Relaxed structures from a DFT study of rock-salt MgO with 2 Li for Mg and 2 F for O in 16 formula units; lowest arrangement found, stress-free

They can include metastable forms, forms that only their symmetry keeps from distorting, and reference structures, such as a clean host or a free molecule. Many lattices were held, and may come from another functional. Learned potentials proposed many of the starting structures, and made any amorphous part.

A crystal, started in the rock salt structure (LiMg7O7F), relaxed in PBEsol with the lattice free:
{"group": "Fmmm", "cell": {"a": 8.409, "b": 11.896, "c": 11.906}, "sites": [["F", "8h", 0, 0.1318, 0.5], ["Li", "8i", 0, 0, 0.358], ["Mg", "8i", 0, 0, 0.1278], ["Mg", "16k", 0.25, 0.1222, 0.25], ["Mg", "16m", 0, 0.2474, 0.1301], ["Mg", "16o", 0.2438, 0.1225, 0], ["O", "8h", 0, 0.1275, 0], ["O", "16j", 0.25, 0.25, 0.1228], ["O", "16m", 0, 0.127, 0.25], ["O", "16n", 0.2481, 0, 0.1232]]}

A crystal, started in the rock salt structure (LiMg7O7F), relaxed in r2SCAN+rVV10 with the lattice free:
{"group": "Fmmm", "cell": {"a": 8.355, "b": 11.829, "c": 11.836}, "sites": [["F", "8h", 0, 0.1316, 0.5], ["Li", "8i", 0, 0, 0.3589], ["Mg", "8i", 0, 0, 0.1278], ["Mg", "16k", 0.25, 0.1222, 0.25], ["Mg", "16m", 0, 0.2475, 0.13], ["Mg", "16o", 0.2442, 0.1224, 0], ["O", "8h", 0, 0.1275, 0], ["O", "16j", 0.25, 0.25, 0.1228], ["O", "16m", 0, 0.127, 0.25], ["O", "16n", 0.2483, 0, 0.1232]]}

A crystal, started in the rock salt structure (LiMg7O7F), relaxed in LDA with the lattice free:
{"group": "Fmmm", "cell": {"a": 8.297, "b": 11.754, "c": 11.763}, "sites": [["F", "8h", 0, 0.1319, 0.5], ["Li", "8i", 0, 0, 0.358], ["Mg", "8i", 0, 0, 0.1276], ["Mg", "16k", 0.25, 0.1222, 0.25], ["Mg", "16m", 0, 0.2475, 0.1299], ["Mg", "16o", 0.2448, 0.1224, 0], ["O", "8h", 0, 0.1273, 0], ["O", "16j", 0.25, 0.25, 0.1228], ["O", "16m", 0, 0.1268, 0.2501], ["O", "16n", 0.2489, 0, 0.1232]]}
